Ba5YO6 (C2/m, No. 12); DFT (r2SCAN) (remark: metallic, and in good metals electrons carry most of the heat); bulk/shear modulus ratio 1.98; compressional wave velocity 4.73 km/s; transverse speed of sound 2.60 km/s; mean sound velocity vm 2.90 km/s; T_Debye 320 K; minimum phonon thermal conductivity 0.76 W m⁻¹ K⁻¹
Sr2CaMg (P4mm); DFT (r2SCAN) (remark: metallic, and in good metals electrons carry most of the heat); bulk/shear modulus ratio 1.77; compressional wave velocity 3.59 km/s; transverse speed of sound 2.04 km/s; mean sound velocity vm 2.26 km/s; T_Debye 191 K; minimum phonon thermal conductivity 0.34 W m⁻¹ K⁻¹